Simulation summary

Within r2SCAN, LaZrRh2 (space group P4/mmm, no. 123) is found to have an electrons per atom (filled shells, La 5d) of 2.2, a band centre from the Fermi level (filled shells, La 5d) of -2.27 eV, an electrons per atom (filled shells, La 4f) of 0.2, a band centre from the Fermi level (filled shells, La 4f) of -1.79 eV, an electrons per atom (filled shells, Zr 4d) of 2.8 and a band centre from the Fermi level (filled shells, Zr 4d) of -3.05 eV.
Within r2SCAN, Rb3PbZn2F9 (space group P-3m1, no. 164) is found to have an electrons per atom (filled shells, Rb 4p) of 6.0, a band centre from the valence band top (filled shells, Rb 4p) of -9.05 eV, an electrons per atom (filled shells, Pb 6s) of 1.8, a band centre from the valence band top (filled shells, Pb 6s) of -4.92 eV, an electrons per atom (filled shells, Pb 6p) of 0.7 and a band centre from the valence band top (filled shells, Pb 6p) of -4.19 eV.